First-principles data

LaCO3F in P-62m, +1.2% shear strain between [0001] and [11-20] | r²SCAN+D4 | calculated E_g (direct): 4.922 eV
ordered Sc0.25Ga0.5Al0.25N in P-4m2, (110) plane strained biaxially by -3%, remaining dimensions unchanged | MN15-L | calculated E_g (direct): 3.235 eV
Al2SSe2 in Cm, fixed Ga2SSe2 cell | DD-RSH-CAM | calculated E_g (direct): 2.791 eV
InNbO4 in I-4m2 | optB86b-vdW | calculated E_g (direct): 2.233 eV
aluminum(III) oxide in R3m, biaxially strained by -1.2% in the (10-10) plane | r2SCAN meta-GGA | calculated E_g (direct): 5.169 eV [experiment: unstrained Al2O3 (α (sapphire), R-3c): band gap = 8.8 eV]
MgH2 in Pnma | r2SCAN meta-GGA | calculated E_g (direct): 4.090 eV
SrSnHgO2Cl2 in Cm | HSE06 hybrid DFT | calculated E_g (direct): 3.562 eV
Al3NPAs in Imm2, -1% uniaxial deformation along [010] | HSE06 hybrid DFT | calculated E_g (direct): 1.126 eV
LaSc2Br3At6 in Cm | DD-RSH-CAM | calculated E_g (direct): 2.494 eV
In2SnI4 in C2/m, under 0.5 GPa pressure | r²SCANh+SOC | calculated E_g (direct): 1.486 eV
rhombohedral BiFeO3 in R3c, -2% biaxial strain in the (0001) plane | LAK | calculated E_g (direct): 2.294 eV
RbBe4As3 in P4/mmm, fixed KBe4As3 cell | r²SCAN0 | calculated E_g (direct): 2.347 eV